Simulation summary

TeSe₂ (space group P3̄m1) was studied in vdW-DF-cx, where its net moment equals 0.00 μB/atom.

Within DFT-HSE06, Cs₂NbSBr₅ (space group I4mm) is found to have a net moment of 0.00 μB/atom.

Within DFT-r2SCAN, calcium tetrafluoroborate (space group P2₁) is found to have a net moment of 0.00 μB/atom.

LiEuAlF₆ (space group F4̄3m) was studied in DFT-r2SCAN, where its net moment equals 0.78 μB/atom.

BaGeOS₂ (space group Ama2) was studied in r²SCAN+rVV10, where its net moment equals 0.00 μB/atom.

Within r²SCAN+U+rVV10, Tl₈Co₃Cl₁₄ (space group C2/m) is found to have a net moment of 0.00 μB/atom.

Sc₃Ni₂Ge₃ (space group Cmcm) was studied in DFT-PBE, where its net moment equals 0.00 μB/atom.

Within DFT-r2SCAN, TlCu₄S₃ (space group P4/mmm) is found to have a net moment of 0.00 μB/atom.

Within DFT-r2SCAN, Na₅BiO₄ (space group P1̄) is found to have a net moment of 0.00 μB/atom.

Within DFT-r2SCAN, TaBN (space group Cmcm) is found to have a net moment of 0.00 μB/atom.

Li4CuNBr2 (space group Immm) was studied in DFT-r2SCAN, where its net moment equals 0.00 μB/atom.

trirubidium heptaphosphide (space group R3c) was studied in DFT-HSE06, where its net moment equals 0.00 μB/atom.

PdVF₆ (space group P1̄) was studied in r²SCAN+U, where its net moment equals 0.00 μB/atom.

CsTl₄F₅ (space group I4̄) was studied in DFT-PBE, where its net moment equals 0.00 μB/atom.

Within r²SCAN+U+rVV10, manganese monochloride (space group P2₁/m) is found to have a net moment of 0.00 μB/atom.

Within DFT-PBE, Lu₂BiO₄I (space group P4/nmm) is found to have a net moment of 0.00 μB/atom.